Calculated properties

| Formula | Symmetry | Case | Functional | Remark | Result |
|---|---|---|---|---|---|
| reaction RuO(cod)* → RuO* + cod* on Ru(0001) | - | cod: 1,5-cyclooctadiene | harmonic transition-state theory on RPBE//rev-vdW-DF2 | the saddle has no imaginary mode on a rigid slab; DFT didn't follow the whole path | base-10 logarithm of the forward reaction rate constant in s⁻¹ at 200 °C -7.5; base-10 logarithm of the forward reaction rate constant in s⁻¹ at 300 °C -4.1; base-10 logarithm of the forward reaction rate constant in s⁻¹ at 400 °C -1.8; log10 of the backward rate constant in site⁻¹ s⁻¹ at 300 °C and unit coverages 0.9 |
| Al₂O₃/GaN(0001) stack | - | model's 8 O atoms bonded to four Al in the amorphous Al2O3 in a stack | PBEsol on HSE06 geometries | atoms' shifts narrowly missed their lab check; one small model of the interface; the glass has partly ordered | mean initial-state O 1s BE shift vs. the mean line inside the a-Al₂O₃ 0.32 eV; minimum O 1s binding-energy shift in the initial-state approximation, referenced to the mean line inside the amorphous Al₂O₃ layer 0.03 eV; maximum O 1s binding-energy shift in the initial-state approximation, referenced to the mean in the amorphous Al₂O₃ interior 0.63 eV |
| decomposition of TiI₃* into TiI₂* and I* over Si/Ti-terminated TiSi₂(131) in the C54 phase (lattice constants ordered a < b < c) | - | - | RPBE//rev-vdW-DF2 | - | activation energy from the adsorbed reactant 0.10 eV |
| Ag(110)/wz-AlN(0001)/Ag(110) heterostructure under short-circuit conditions | - | 8 cation planes thick, fcc Ag strained to fit the film, abrupt single-domain model, at the interface that the polarization points away from | r2SCAN+rVV10 | not checked against measurements; the electrode is strained by up to 7.0%; an electrode reconstructed | interlayer spacing between the last cation layer of the film and the first electrode layer 2.66 angstrom; electrode rumpling (first atomic layer) 0.28 angstrom; total Bader charge in the interface-side half of the electrode slab 2.80 e/nm²; mean N Bader charge (outermost N sites of the film) -2.09 e; maximum N–cation rumpling at the film's termination (positive for N outward) 0.57 angstrom |
| Mo | Im3̄m | in tension along [210], other stresses relaxed | DFT (r2SCAN) | - | separation of the neighboring molybdenum atoms pulled apart most under tensile loading to 0% strain 3.151 angstrom; separation of the neighboring molybdenum atoms pulled apart most under tensile loading to 1% strain 3.171 angstrom; separation of the neighboring molybdenum atoms pulled apart most under tensile loading to 2.5% strain 3.200 angstrom; separation of the neighboring molybdenum atoms pulled apart most under tensile loading to 5% strain 3.252 angstrom; separation of the neighboring molybdenum atoms pulled apart most under tensile loading to 7.5% strain 3.306 angstrom; separation of the neighboring molybdenum atoms pulled apart most under tensile loading to 10% strain 3.364 angstrom |
| the gas-phase dissociation MoCl4(NH2) → MoCl4 + NH2 | - | - | CCSD(T)//ωB97X-D3(BJ) | not checked against measurements; some of this molecule's thresholds have a large triples correction | energy required to break the bond at T = 0 K 2.25 eV |
| aqueous conversion of [MoO2(H3SiO4)(OH)(H2O)2] (distorted octahedral, singlet, ligand bound by 1 O, protonated at O ×3) to [MoO2(H3SiO4)(OH)] (tetrahedral, singlet, ligand bound by 1 O, protonated at O ×3) | - | balanced by liquid water; ligand, in any protonation state: silicate | ωB97M-V/SMD//B3LYP-D4 with no outer waters | not checked against measurements | ΔG° at 25 °C -11.3 kJ mol⁻¹ |
| amorphous InGaZnO4 of low density (4.75 g/cm³) | - | O atom (neighbours Ga at 1.91 Å (which has 3 O), Zn at 2.09 Å (3 O), In at 2.17 Å (5 O), In at 2.44 Å (6 O); 2.62 Å from the defect) at an O vacancy holding one H (charge 0; as H on metal; the missing O was bonded to 2 Ga and 1 Zn; nearest metals Zn at 1.7 Å, Ga at 1.7 Å, Ga at 2.7 Å, Ga at 3.6 Å and In at 3.8 Å) | DFT (r2SCAN) | a learned potential made the glass; it may ionize in a larger cell; this form is never the stable one in HSE06 | local s spin magnetization inside the PAW sphere 0.009 electrons; spin-up minus spin-down p occupancy of the atom's PAW sphere 0.056 electrons |
| polar o-Hf₀.₅Zr₀.₅O₂ with 6.25% of the cations replaced by Ba and 3.12% of the O sites left vacant as compensation | - | (001) film at -2% biaxial strain, one quasi-random Hf15Zr15Ba2O62 cell | r2SCAN+rVV10 | - | mass per unit volume 8.294 g cm⁻³; effective polar optical phonon frequency 313 cm^-1 |
| hydrogen-passivated Si₀.₅Ge₀.₅(100)-(2×1) surface with a single H on every dimer atom | - | reaction PH3 → PH2* + H* (opening one of the surface's Si-Ge bonds), 1.22 nm² cell | optB88-vdW//r2SCAN+rVV10 | not checked against measurements; one random arrangement of the alloy | reaction energy to the adsorbed products, relative to the separated reactants -0.32 eV |
| a-Al₂O₃/a-InGaZn₄O₇ interface with a nearby oxygen vacancy | - | 2.2 Å into the amorphous InGaZn4O7 from interface 1, at a site bonded to 4 Zn | DFT (r2SCAN) | one site in one model; shallow levels aren't counted; a lower structure may be missing | stable charge state q at EF = EV (amorphous InGaZn₄O₇) 2 e; stable charge state with the Fermi level at the conduction band minimum of a-InGaZn₄O₇ 0.00 e |
| zinc-blende SiC | - | Se substituting for C, charge +2, no free-carrier scattering, 1e20 defects/cm³ | PBEsol (partly with r2SCAN force constants) + T-matrix and Boltzmann transport | the same calculation in r2SCAN missed its lab check on dopants that give free carriers; the defect's scattering is probably a little low; may not be converged in the phonon mesh | lattice thermal conductivity (T = 300 K, boundary mean free path Λb = 20 nm) 28.0 W m⁻¹ K⁻¹; lattice thermal conductivity (T = 300 K, boundary mean free path Λb = 100 nm) 58.2 W m⁻¹ K⁻¹; lattice thermal conductivity (T = 300 K, boundary mean free path Λb = 1000 nm) 93.6 W m⁻¹ K⁻¹ |
| gas-phase reaction cyclo[CH(CH(CH3)2)CH2CH2CH(CH3)CH2CH2] → cyclo[C(CH3)CH2CH2CH(CH(CH3)2)CH2CH] + H2 | - | - | r2SCAN-D4//PBE0-D3(BJ) | not checked against measurements | reaction enthalpy at 298 K 104.1 kJ mol⁻¹ |
| reaction Rh(acac)3* → Rh(CH3C(O)CHC(CH2)O)(acac)2* + H* on Rh(111) precovered with 5.1 O per nm² | - | 1.57 nm² cell, acac: acetylacetonate | RPBE//rev-vdW-DF2 | - | ETS(covered) − ETS(clean), both relative to the gas phase 1.30 eV |
| HfZrO4 | Pc | Cu on Hf's site, polar orthorhombic phase, Hf and Zr in alternate (001) planes, charge 0, spin 3/2, about C1 symmetry, nucleus: O with 1 Cu at 2.05 Å, 2 Zr at 2.13 to 2.33 Å and 1 Hf at 2.24 Å, 2.05 Å from the atom with the most spin | hybrid DFT (HSE06) | a lower, rearranged state exists | isotropic ¹⁷O HFCC -16.2 MHz; ¹⁷O anisotropic HFCC A_aniso (A∥ = A_iso + 2A_aniso) -8.16 MHz; quadrupolar coupling constant χ of oxygen-17 -3.17 MHz; electric field gradient asymmetry parameter 0.37; Voronoi atomic spin population ρ 0.139 electrons; integrated s spin density inside the atomic PAW sphere 0.007 electrons |
| rock-salt MgO | - | Sn substituting for Mg, neutral | DFT (r2SCAN) | - | direction-independent on-site spring constant k of tin 13.7 eV/Å² |